DFT results

With r²SCAN+rVV10, we obtain for dibarium ferrite (Ba₂Fe₂O₅) (I4/mmm, #139) an E_form of -2.32 eV atom⁻¹.

With r2SCAN meta-GGA, we obtain for K₃B₆O₁₀Br (R3m, #160) an E_form of -2.54 eV atom⁻¹.

Calculations on ZrBi₂S₄ (R3̄m, #166) with r²SCAN+rVV10 yield an E_form of -0.76 eV atom⁻¹.

Calculations on Bi₄Y₃O₈Br₅ (P4mm, #99) with r²SCAN+D4 yield an E_form of -2.22 eV atom⁻¹.